Crystal; Case; Functional; Remark; Result
(0001) face of ruthenium with atomic oxygen adsorbed in one of every four hcp hollows (2×2 periodicity); "HfCl4 adsorbed on a full inhibitor layer of aniline (bound by aniline → C6H6N* + ½ H2; 4.0 per nm²), 1.76 nm² supercell"; transition-state theory on optB88-vdW//r2SCAN+rVV10; "not checked against measurements; with estimated vibrations"; "log10 of the rate constant of molecular desorption in s⁻¹ (150 °C) 11.8; log10 of the rate constant of molecular desorption in s⁻¹ (250 °C) 12.8"
Ru(cymene)(chd)-dosed a-HfO2, 6.7 OH/nm², i.e. O-H* + Ru(cymene)(chd) → O-Ru(cymene)(chd·H)*; H2 adsorbed, 1.19 nm² supercell; transition-state theory on optB88-vdW//r2SCAN+rVV10; "not checked against measurements; one patch of a glass that a learned potential made"; "log10 of the rate constant of molecular desorption in s⁻¹ (150 °C) 12.8; log10 of the rate constant of molecular desorption in s⁻¹ (250 °C) 12.9; log10 of the rate constant of molecular desorption in s⁻¹ (350 °C) 13.0; log10 of the rate constant of molecular desorption in s⁻¹ (450 °C) 13.0"
clean TiN(100) surface; "Mo(CO)6 adsorbed on a full inhibitor layer of pyridine (bound by pyridine → C5H4N* + ½ H2; 4.5 per nm²), less one molecule per cell,, 1.78 nm² supercell"; transition-state theory on rev-vdW-DF2//r2SCAN+rVV10; "not checked against measurements; its electronic state is in doubt; with estimated vibrations"; log10 of the rate constant of molecular desorption in s⁻¹ (150 °C) 12.6
clean Cu(111) surface; "Hf(NO3)4 adsorbed on a full inhibitor layer of aniline (bound by aniline → C6H6N* + ½ H2; 5.4 per nm²), less one molecule per cell,, 1.48 nm² supercell"; transition-state theory on optB88-vdW//r2SCAN+rVV10; "not checked against measurements; with estimated vibrations"; log10 of the rate constant of molecular desorption in s⁻¹ (350 °C) 13.0
(2×1)-O/W(110) with 1/2 ML of O at 3-fold sites; "HfCl4 adsorbed on a full inhibitor layer of aniline (bound by aniline → C6H6N* + ½ H2; 3.5 per nm²), 1.70 nm² supercell"; transition-state theory on r2SCAN+rVV10; "not checked against measurements; with estimated vibrations"; log10 of the rate constant of molecular desorption in s⁻¹ (150 °C) 12.4
Si(100)-(2×1) surface with one OH and one H per dimer and all OH groups aligned on one side of the row; "HfCl4 adsorbed on a full inhibitor layer of (dimethylamino)trimethylsilane (bound by SiMe3(NMe2) + H* → SiC3H9* + C2H7N; 3.4 per nm²), 1.18 nm² supercell"; transition-state theory on HSE06-D3(BJ)//r2SCAN+rVV10; "not checked against measurements; with estimated vibrations"; log10 of the rate constant of molecular desorption in s⁻¹ (150 °C) 12.9
AlN(0001), with NH2 on three in four of the top Al atoms and NH3 on the rest, carrying the product of Ru(PhEt)(Et-chd) → Ru(PhEt)* + Et-chd; H2 adsorbed, 1.00 nm² supercell; transition-state theory on HSE06-D3(BJ)//r2SCAN+rVV10; "not checked against measurements; includes a rearrangement of the surface; the polar slab has an unscreened field; the precursor's own reaction is doubtful"; "log10 of the rate constant of molecular desorption in s⁻¹ (250 °C) 13.0; log10 of the rate constant of molecular desorption in s⁻¹ (350 °C) 12.9; log10 of the rate constant of molecular desorption in s⁻¹ (450 °C) 12.8"
SiO2 (amorphous, Si-CH3 surface density 4.1/nm²); (1-ethyl-1,4-cyclohexadiene)(ethylbenzene)ruthenium adsorbed, 1.45 nm² supercell; transition-state theory on rev-vdW-DF2//r2SCAN+rVV10; "not checked against measurements; one patch of a glass that a learned potential made; the slab may have a lower form"; log10 of the rate constant of molecular desorption in s⁻¹ (150 °C) 11.8